Calculated properties

Q: What does RPBE//rev-vdW-DF2 give for the reaction Mo(cyclo[CCHCHCHCH])(CO)2(NO)* → Mo(CO)2(NO)* + cyclo[CCHCHCHCH]* on Mo(111) (remark: the barrier may be far too high, as the path may not begin at the reactant's lowest pose; no saddle was found on the path)?
A: The ΔE_max of the proposed path vs. adsorbed reactant is 0.39 eV.

Q: What does optB88-vdW//rev-vdW-DF2 give for the dissociation step *CCHCCHC → *CCHC + *CHC on O/Ru(0001) with 9.8 O atoms per nm² already on the surface (simulation cell of 1.02 nm² in the surface plane) (remark: the same calculation in rev-vdW-DF2 missed its lab check on clean surfaces' barriers; the layer rearranges into a higher form than its reference, and a lower one may exist; no saddle was found on the path)?
A: The ΔE_max of the proposed path vs. adsorbed reactant is 1.77 eV, the maximum energy along the proposed path relative to the separately adsorbed products is 1.10 eV and the change in peak energy of the proposed reaction pathway from the clean surface, both referenced to the gas phase is 2.56 eV.

Task: estimate the RPBE//rev-vdW-DF2 result for the elementary step Al(CH3)ClF* + * → AlClF* + CH3* on Al-terminated RuAl(100) (remark: no saddle, as the path falls straight to the products).
Answer: ΔE_max of the proposed path vs. adsorbed reactant 0.94 eV and apparent activation energy along the proposed path, relative to the reactant in the gas phase -0.61 eV